Simulation summary

monoclinic HfO2 (#14), oxygen–hafnium divacancy (V_{O}–V_{Hf}), charge -1, spin 1/2, on the O site with 3 Hf at a mean 2.08 Å, about C1 symmetry | PBEsol on HSE06 geometries (remark: this charge is never the stable one) | summed spin population Σρ(Hf) -0.02 electrons | summed spin population Σρ(O) 1.02 electrons
ordered Hf0.5Zr0.5O2 (#7), N interstitial defect, polar orthorhombic phase, Hf and Zr in alternate (001) planes, charge -2, spin 1/2, about C1 symmetry | r²SCAN on HSE06 geometries (remark: this charge is never the stable one) | summed spin population Σρ(Hf) 0.05 electrons | summed spin population Σρ(N) 0.63 electrons | summed spin population Σρ(O) 0.31 electrons | summed spin population Σρ(Zr) 0.01 electrons
zircon-type HfSiO4, antisite Si on the Hf sublattice, charge -1, spin 1/2, about C1 symmetry | DD-PBE0 on HSE06 geometries | summed spin population Σρ(Hf) 0.01 electrons | summed spin population Σρ(O) 0.35 electrons | summed spin population Σρ(Si) 0.64 electrons